First-principles data

Compound, Space group, Case, Functional, Remark, Result
InGa4Al, C2/m, -, HSE, doubtful: it includes the strain energy of another functional's geometry, formation energy 0.09 eV/atom
Sn2PtS4Se2, -, "neutral selenium vacancy (V_{Se}) (next to 1 Pt and 2 Sn) in a sheet, supercell of 27 atoms", HSE, doubtful, electron affinity 4.66 eV
Ca2PdAu, Fm-3m, "(110) surface, 12.5 Å film", GGA-PBEsol, -, surface energy 0.76 J/m2
InSiTe3, "P-31m, no. 162", "two-dimensional (2D) nanosheet, 1 layer thick", rev-vdW-DF2, -, cleavage energy 0.29 J/m2
AgRh5Se8, "I-4m2, no. 119", "neutral rhodium vacancy (V_{Rh}) (6-fold site), 28-atom cell, μi = μi(pure element)", HSE, doubtful: it includes the strain energy of another functional's geometry, formation energy 3.02 eV
MnFe3Co2(010), "Cmmm, no. 65", 6.0 Å thick, HSE, -, theoretical band gap 0.00 eV
CoPtGe2, "P2_1/m, no. 11", "neutral cobalt on the platinum site (Co_{Pt}), 32-atom cell, μi = μi(pure element)", PET-OMat-S (machine-learned potential), -, formation energy 0.76 eV
Hf5S7Se3, -, "arsenic atom occupying a sulfur lattice site (As_{S}) (site 6 of 7) in a sheet, 1 out of 14", r2SCAN+rVV10, -, work function 6.21 eV
SnMoSe4, -, "chlorine atom occupying a selenium lattice site (Cl_{Se}) (next to 2 Mo and 1 Sn) in a sheet, 1 out of 24", DFT-LDA, doubtful, work function 5.66 eV
CaHgSn, -, "film, in (10-10) orientation,, with a thickness of about 8 Å", PBEsol+D3(BJ), -, work function 4.16 eV
HfNiP, "P6_3/mmc, no. 194", -, PBEsol+DMFT, -, largest lasting moment of a d shell in the paramagnet 0.046 μB; largest instantaneous moment of a d shell 0.984 μB; mass enhancement of the quasiparticles 1.081
MnAl5, "P-62m, no. 189", "neutral aluminum vacancy (V_{Al}) (next to 10 Al and 2 Mn), supercell of 36 atoms", BEEF-vdW, -, largest spin moment on one atom 1.117 μB